DFT results

We ran vdW-DF-cx on tetragonal MoTi4N4 (I4/m, No. 87) (remark: doubtful: it includes the strain energy of another functional's geometry) and found that its heat of formation is -1.88 eV atom⁻¹.
When monoclinic Ta2Zr4Si4C (C2/m, No. 12) is calculated with DFT (r2SCAN), the heat of formation is -0.49 eV atom⁻¹.
When orthorhombic Sc6YN7 (Immm, No. 71) is calculated with SevenNet-0+D3(BJ) (machine-learned potential), the heat of formation is -2.06 eV atom⁻¹.
When Hf4Bi2SbP (P-3m1) is calculated with AM05, the heat of formation is -0.55 eV atom⁻¹.
When tetragonal PdLaGeN (P4/nmm, No. 129) is calculated with hybrid DFT (HSE06) (remark: doubtful: it includes the strain energy of another functional's geometry), the heat of formation is -1.01 eV atom⁻¹.
We ran MACE-MPA-0 (machine-learned potential) on orthorhombic Ni6Au3Pd2Mn (Pmm2, No. 25) and found that its heat of formation is 0.08 eV atom⁻¹.
We ran DFT (PBEsol) on triclinic GaIn2B7N10 (P1, No. 1) (remark: doubtful: it relaxed to a cell whose proportions differ from the given one's by over 8%) and found that its heat of formation is -0.65 eV atom⁻¹.
When monoclinic CoZrHfAs (P2_1/m, No. 11) is calculated with DFT (r2SCAN), the heat of formation is -0.81 eV atom⁻¹.
When tetragonal NaFrH2 (P4/nmm, No. 129) is calculated with r2SCAN+SOC, the heat of formation is -0.24 eV atom⁻¹.
We ran hybrid DFT (HSE06) on monoclinic ordered LaRuIrAs0.5P1.5 (C2, No. 5) and found that its heat of formation is -1.15 eV atom⁻¹.
When trigonal MnLiRb2H6 (P-3m1, No. 164) is calculated with hybrid DFT (HSE06), the heat of formation is -0.22 eV atom⁻¹.
We ran DFT (PBEsol) on Hf2Co4Ga3 (C2/m) and found that its heat of formation is -0.44 eV atom⁻¹.
We ran BEEF-vdW on Fe2Co5Pt (R3m) (remark: doubtful: it includes the strain energy of another functional's geometry) and found that its heat of formation is 0.08 eV atom⁻¹.
When orthorhombic Co2Ca2BC (Imma, No. 74) is calculated with DFT (LDA) (remark: doubtful: it includes the strain energy of another functional's geometry), the heat of formation is -0.29 eV atom⁻¹.
We ran DFT (PBEsol) on ScBi3S6 (P21/m) and found that its heat of formation is -0.74 eV atom⁻¹.
When Zr2CoNi2PdGe3 (Amm2) is calculated with rSCAN (remark: doubtful: it includes the strain energy of another functional's geometry), the heat of formation is -0.58 eV atom⁻¹.
When monoclinic Si5C3Sn2 (Cm, No. 8) is calculated with MACE-MPA-0 (machine-learned potential), the heat of formation is 0.31 eV atom⁻¹.
When monoclinic Co2MoTi3SiGe2 (Pm, No. 6) is calculated with DFT (r2SCAN), the heat of formation is -0.58 eV atom⁻¹.
We ran hybrid DFT (HSE06) on monoclinic VHfO4 (C2/m, No. 12) and found that its heat of formation is -3.10 eV atom⁻¹.
When Ti6SiC2F6 (P-31m) is calculated with rMS-RPBEl (remark: doubtful: it includes the strain energy of another functional's geometry), the heat of formation is -1.82 eV atom⁻¹.
We ran hybrid DFT (HSE06) on monoclinic Ga2Ca3Ge4 (C2/m, No. 12) (remark: doubtful: it includes the strain energy of another functional's geometry) and found that its heat of formation is -0.49 eV atom⁻¹.
When hexagonal Nb3Ta4 (P6/mmm, No. 191) is calculated with hybrid DFT (HSE06), the heat of formation is 0.09 eV atom⁻¹.
When orthorhombic Ru6WTi2Ta3 (Imm2, No. 44) is calculated with r2SCAN+rVV10+SOC (remark: doubtful: it includes the strain energy of another functional's geometry), the heat of formation is -0.45 eV atom⁻¹.
We ran DFT (r2SCAN) on monoclinic ordered Mg0.5Zn0.5Ga2Se3Te (C2, No. 5) and found that its heat of formation is -0.73 eV atom⁻¹.